| crystal | symmetry | theory | onset of direct absorption at 1 per μm [eV] | computed onset above band gap [eV] | onset of direct absorption at 10 per μm [eV] | direct absorption at 589 nm [per μm] | efficiency of an ideal solar cell 0.5 μm thick by direct absorption [%] |
|---|---|---|---|---|---|---|---|
| C8H12CuN6O6 | P-1 | r2SCAN+rVV10 shifted to the HSE06 gap | 3.52 | 0.33 | 4.08 | 0.00 | 1.1 |
| tetragonal Pb4MgTi2WO12 | I4/mmm, No. 139 | r2SCAN shifted to the HSE06 gap | 3.95 | 0.87 | 4.23 | 0.00 | 0.3 |